First-principles data

crystal & symmetry & case & method & remark & result \\
\hline
K2 Se3 Sn1 & No. 2 & - & r2SCAN+rVV10 & - & bulk modulus B 17 GPa \\
alpha-Ta2C & P-3m1 & - & r2SCAN+rVV10 & - & rigidity modulus 152 GPa; elastic modulus (E) 385 GPa \\
BiScO4 & I41md & - & HSE & - & theoretical VBM–CBM gap 1.52 eV \\
Lu3HgN & Pm-3m & (211) surface & r²SCAN & - & E_surf 1.71 J m-2 \\
Ge1 N4 Si1 Zn2 & No. 4 & - & DD-r2SCANH with spin-orbit coupling & - & theoretical VBM–CBM gap 4.80 eV \\
Ag2TeS3 & Cc & (130) surface & r2SCAN+rVV10 & perhaps lowered by a distortion & E_surf 0.48 J m-2 \\
C2 Ta2 Zr1 & No. 71 & (010) surface & r2SCAN+rVV10 & - & work function φ 3.92 eV \\
B3 Ni7 & No. 186 & - & revTPSS & - & magnetization M 0.00 μ_B/atom \\
Ca1 Ge2 Rh2 & No. 139 & - & DFT-LDA & - & rigidity modulus 65 GPa; elastic modulus (E) 167 GPa \\
Ge1 N2 O1 Si1 & No. 8 & - & evGW0 from r2SCAN & - & minimum direct band gap (evGW0) 6.42 eV \\
Ga2 La3 Ni6 & No. 229 & - & r²SCAN & - & atomic volume 17.0 Å³/atom \\
Ga1 In1 O5 Sn1 & No. 10 & - & r²SCAN & - & enthalpy of formation -1.92 eV per atom \\
Sb2 Sr1 Zn1 & No. 62 & - & r²SCAN & - & bulk modulus B 40 GPa \\
Mg3 O6 Ru1 & No. 146 & neutral v_{O} center, O-rich regime & r²SCAN & - & energy of formation 1.44 eV \\
Hf1 Mg1 O3 & No. 161 & - & r²SCAN & - & enthalpy of formation -3.44 eV per atom \\
KAg & R-3m & - & rev-vdW-DF2 & - & magnetization M 0.00 μ_B/atom \\
Ge6 Ir7 Mg4 & No. 229 & (211) surface & r²SCAN & - & E_surf 1.57 J m-2 \\
Mg1 O6 Si2 V1 & No. 15 & - & HSE & - & theoretical min. direct gap 3.10 eV \\
rock-salt TiC & No. 225 & (100) surface & r²SCAN & - & hydrogen adsorption energy calculated with the r²SCAN functional -0.524 eV \\
Tl2CeAg2Te4 & C2/m & - & r2SCAN+rVV10 & - & enthalpy of formation -0.67 eV per atom \\
antiperovskite Mn3RhN & Pm-3m & (111) surface & r²SCAN & - & E_surf 1.91 J m-2 \\
Ca2 O4 Sn1 & No. 61 & (010) surface & r²SCAN & - & E_surf 1.18 J m-2 \\
Cu2MoO4(SeO3) & P21/c & - & r2SCAN+U+rVV10 & - & exfoliation energy 48.2 meV Å⁻² \\
As1 Ga3 Se1 Te2 & No. 8 & vanadium incorporated on the Ga sublattice & the study of a defect (r2SCAN+rVV10, against HSE06's band edges) & - & E_f(defect) at EF = (EV + EC)/2 for the most favorable chemical potentials 1.17 eV \\